Computed values

α-aluminium oxide in R-3c, V_O-C_O complex, M_tot = 1 μ_B at q = +3, M_tot = 0 μ_B at q = +2 by HSE06 (remark: it has rearranged away from the named sites; one charge is never the lowest (negative U)) => mass-weighted lattice relaxation ΔQ between the +3 and +2 charge states 1.66 amu^½ Å, ΔR_max between charge states +3 and +2 0.19 angstrom
bare Mo(110), surface Mo atom (bonded to 10 Mo, and to Si of the adsorbate; level with the adsorbate-free surface's top heavy atom) beside reacted SiMeCl3 (split into CH3Si (on Mo) and 3 × Cl (on Mo)), coverage 0.89 per nm² by RPBE ΔSCF on r²SCAN+rVV10 geometries (remark: its lab check passed, but had no case like this; other products may be lower) => Mo 3d5/2 binding energy (referenced to the Fermi level, calibrated to one measured line) 227.60 eV, Mo 3d5/2 binding energy shift relative to the substrate peak -0.29 eV
β-Si3N4(10-10) with 4.5 NH2 and 4.5 NH per nm², after adsorbing 0.8 HF per nm², reaction HF(g) → HF(surface, split or whole), 1.32 nm² cell by r²SCAN+rVV10 (remark: not checked against measurements) => integral reaction energy at this coverage, averaged from zero coverage -1.59 eV
P42/nmc tetragonal HfO2 containing 9.38% lanthanum and 9.38% vanadium on the metal sites, 0 GPa, Hf26La3V3O64 quasirandom supercell, single configuration by r²SCAN+rVV10 (remark: the tetragonal cell is distorted, and is tetragonal only on average) => effective coordination of La atoms 7.7, average bond length l_av of La 2.426 angstrom, effective coordination of Hf atoms 6.4, average bond length l_av of Hf 2.127 angstrom, effective coordination of V atoms 4.0, average bond length l_av of V 1.751 angstrom
wurtzite aluminum nitride, V_N-Ca_Al complex, lowest-energy configuration for each charge state by r2SCAN (remark: not checked against measurements) => transition level ε(+/0) measured from the VBM 1.26 eV, pressure coefficient of the (+1/0) transition level relative to the valence band maximum -16 meV/GPa, d[E_C − ε(+1/0)]/dP 58 meV/GPa
bare Si(100), with buckled dimers (p(2×2)), one impact of a neutral 25 eV Ar atom, incident at 75° from the normal, on a line that passes 0.90 Å from Si at the top and 1.96 Å from Si 0.7 Å below the top, slab at 0 K, depths below the host's highest atom, negative above it by r²SCAN molecular dynamics (remark: one trajectory, not a mean) => projectile depth at 1.2 fs -3.21 angstrom, projectile depth at 7.1 fs -3.04 angstrom, projectile depth at 13 fs -2.87 angstrom, projectile depth at 19 fs -2.71 angstrom, projectile depth at 25 fs -2.56 angstrom, projectile depth at 31 fs -2.42 angstrom
Ga DB (As_2O back-bonded) near Al2O3/In0.5Ga0.5As(001) with cation termination, 0.5 Å into the In0.5Ga0.5As from interface 2, the lower cation-terminated (001) face of In0.5Ga0.5As against Al2O3, total charge 0, reaction: among the atoms of Ga-H + H′2, a step that breaks In-H and H-H and forms Ga-H, In-O and H-H by RPBE (remark: one path at one site in one model; a more direct path may be much lower; not checked against measurements) => transition-state energy relative to the isolated neutral passivated site and gas-phase H2 1.14 eV
boron nitride in F-43m, point defect As_i, charge state -1 by PBEsol (partly with r²SCAN force constants) + T-matrix (remark: not checked against measurements; the defect's scattering is probably a little low; a charged defect's resonance can depend on the cell's size; from a small supercell, whose images affect the defect strongly) => lowest phonon scattering resonance frequency (sharp or broad) from phase-shift analysis 7.6 THz
cubic (zinc-blende) ZnS(110) with one H2S per top Zn, 1/3 dissociated as SH + H, etch step *Zn + *SH + HF(g) + H2O(g) → *Zn-F + H2O(g) + H2S(g) (HF turning SH into H2S, with H2O as the proton's relay), in-plane supercell area: 1.22 nm2 by transition-state theory on r²SCAN+rVV10 (remark: not checked against measurements; a lower path may exist; the products lie above the transition state; the reference surface relaxed to a lower form) => log10 k_ads→TS (s⁻¹) at 25 °C, adsorbed state as reactant -4.9, log10 k_ads→TS (s⁻¹) at 250 °C, adsorbed state as reactant 2.3, log10 k_ads→TS (s⁻¹) at 600 °C, adsorbed state as reactant 6.1
a single B adatom on Ni(111) by transition-state theory on r²SCAN+rVV10 with RPBE's prefactor (remark: this method missed its lab check on barriers; the program warned about an electronic state) => hop frequency per pathway in the easiest direction at 25 °C 1.2e+09 s⁻¹, hop frequency per pathway in the easiest direction at 100 °C 7.1e+09 s⁻¹, hop frequency per pathway in the easiest direction at 250 °C 5.6e+10 s⁻¹, hop frequency per pathway in the easiest direction at 400 °C 1.8e+11 s⁻¹
zinc-blende gallium(III) arsenide, point defect Sn_As, charge 0, spin 1/2, about C1 symmetry, nucleus: As with 4 Ga at 2.45 to 2.47 Å, 3.99 Å from the atom with the most spin by PBEsol on HSE06 geometries (remark: probably depends on the cell's size; sensitive to the k-mesh; rough, as it's sensitive to the k-mesh) => C_Q(⁷⁵As) -5.75 MHz
ruthenium monosilicide in Pm-3m, V_Si–He complex, He with 8 Ru and 6 Si neighbors, including vacancy formation, chemical potentials from gaseous He and pure Si by r²SCAN+rVV10 on rescaled r²SCAN geometries (remark: not checked against measurements) => solution energy without ZPE correction 1.92 eV, heat of solution with the ZPE correction calculated in r2SCAN 2.02 eV
one excess Y atom in hydrogenated a-SiCN at 21 at.% H, mean over the most stable site of each cell by r²SCAN+rVV10 on r²SCAN geometries (remark: not checked against measurements; the glass is a bond-switching model; the guest binds to a flaw of the glass in some cells) => transition level ε(+/0) measured from the VBM 2.19 eV
bare monoclinic HfO2(-111), band of the antisymmetric Si-Cl stretch of Cl bonded to Si (one mode per cell) at the reacting site after the step SiCl4 → SiCl3* + Cl*, 1.3 nm² cell by r²SCAN+rVV10 (remark: not checked against measurements; the product may have lower forms) => integrated IR absorption intensity per cell, polarised along the surface normal 8.0 km/mol
MgO(111) after surface hydroxylation, with 13.1 OH/nm² in bridging positions, O atom (in C5H7O2, which has no bond to the surface; bonded to C; accepting 2 H bonds from O; one of 2 alike) of reacted acetylacetone (enol) (split into C5H7O2 (with no bond to the surface) and H (on O)), surface concentration Γ = 1.09 nm⁻² by r²SCAN ΔSCF on r²SCAN+rVV10 geometries (remark: other products may be lower) => O 1s binding energy (referenced to the vacuum level of the adsorbate-free surface, calibrated to one measured line) 534.46 eV, O 1s binding energy shift relative to the substrate peak 2.23 eV, O 1s CLS in the initial-state approximation, relative to the substrate peak 2.21 eV, final-state term of ΔE_B(O 1s) relative to the substrate peak 0.02 eV
aqueous oxidation of the Si-As bond of SiH2(OH)-AsH2 (a cluster model of arsenic-doped silicon) by H2O2 with NH3, 3 additional explicit water molecules, 1 M preassociated etchant, stepwise oxidation by r²SCAN-D4/SMD//B3LYP-D4 (remark: this method missed its lab check) => ΔG(separated reactants → reactant complex) at 25 °C 9.3 kJ/mol, ΔG at 25 °C from the separated reactants to the first transition state (Si–O bond formation with hydrogen transfer) 37.0 kJ/mol, free energy of the adduct intermediate relative to the isolated reactants at 25 °C 23.4 kJ/mol, TS2 free energy at 25 °C referenced to infinitely separated reactants (As-O bond making, Si-As and O-O bond breaking, H transfer) 13.2 kJ/mol, ΔG_PC relative to isolated reactants (T = 25 °C) -364.1 kJ/mol
4H-silicon carbide, point defect Rh_i, 4H polytype, charge 0, spin 1/2, about C1 symmetry, nucleus: Rh with 4 C at 1.96 to 2.21 Å and 6 Si at 2.14 to 2.57 Å, part of the defect, 1.96 Å from the atom with the most spin by HSE06 (remark: transition-metal guests' couplings missed their lab check; the orbital term is left out, and may be large) => A_iso(¹⁰³Rh) 22.9 MHz, anisotropic ¹⁰³Rh hyperfine constant b (A∥ = a + 2b) 9.84 MHz
clean Al(111) surface, band of the bend of CH bonded to two C (mixed with the bend of CH bonded to two C and Ru; bend of CH bonded to Al and two C; the 2nd highest in wavenumber of 6 such; one mode per cell) at the reacting site after the step RuCp2 → Ru(C5H5)* + C5H5*, slab model with a cell area of 1.1 nm² by PBEsol (remark: not checked against measurements; the product may have lower forms) => integrated IR absorption intensity per cell, polarised along the surface normal 0.0 km/mol
amorphous indium-gallium oxide (1:1 In:Ga), O atom (bonded to 3 In and 1 Ga; 3.20 Å from the defect) at interstitial H (charge +1; as a hydroxyl; nearest metals Ga at 2.4 Å, Ga at 2.5 Å, In at 2.6 Å, In at 2.6 Å and In at 2.7 Å) by r2SCAN (remark: such values missed their lab check; a learned potential made the glass) => electric quadrupole coupling constant C_Q of the O-17 nucleus -3.28 MHz, electric field gradient asymmetry parameter 0.28
Pt_Si–H complex near the Si(001)/Si4O5N2 interface, 3.4 angstroms inside the silicon from interface 1 by r2SCAN (remark: one site in one model; not checked against measurements) => ΔE_pass (molecular H2 reference, E_F at Si midgap, negative if exothermic) 0.04 eV
gas-phase silylation Rh(MeCp)(chd) + SiH4 → Rh(SiH3)(chd) + MeCpH, MeCpH: 1-methylcyclopentadiene, chd: 1,3-cyclohexadiene by r²SCAN-D4//ωB97X-D3(BJ) (remark: not checked against measurements; the saddle lies below the separated products; part of the path wasn't followed, so the barrier may be higher; a far lower saddle may exist) => H(TS) − H(separated reactants) at 298 K on the singlet (S = 0) surface 97.7 kJ/mol
amorphous In-Ga-Zn oxide (In:Ga:Zn = 2:1:3), O atom (bonded to 1 In, 1 Ga and 1 Zn at 1.82 to 2.09 Å), defect-free, quenched sample 7 by r2SCAN (remark: such values missed their lab check; a learned potential made the glass) => electric quadrupole coupling constant C_Q of the O-17 nucleus 4.83 MHz, electric field gradient asymmetry parameter 0.33
IGZO in P2/m, point defect W_Ga, Ga and Zn ordered in rows, charge +1, spin 1, about Cs symmetry, nucleus: W with 5 O at 1.88 to 2.14 Å, part of the defect and with the most spin by r²SCAN on HSE06 geometries (remark: transition-metal guests' couplings missed their lab check; the orbital term is left out, and may be large; the isotropic part lacks core polarization; in a test radical the isotropic part was over 25% off the all-electron value) => b(¹⁸³W) (hyperfine tensor with A∥ = a + 2b) 13.4 MHz
SiHCl3* → SiHCl2* + Cl* on Si-terminated NiSi2(111) with 8.7 Cl nm⁻² preadsorbed, periodic surface cell of 1.15 square nanometres by harmonic transition-state theory on r²SCAN+rVV10//rev-vdW-DF2 (remark: the same calculation in rev-vdW-DF2 missed its lab check on clean surfaces' barriers; the surface itself rearranges; the barrier may be too high, as the path starts above the reactants' lowest state; the layer rearranges into a higher form than its reference, and a lower one may exist) => log10 k_fwd (s⁻¹) at 200 °C -22.1, log10 k_fwd (s⁻¹) at 300 °C -16.2, log10 k_fwd (s⁻¹) at 400 °C -12.1